Calculated properties

* InSb, Ti interstitial (Ti$_\text{i}$): DD-RSH-CAM (remark: this charge state isn't settled) d$_{min}$(Ti–Sb), q = +2 2.86 Å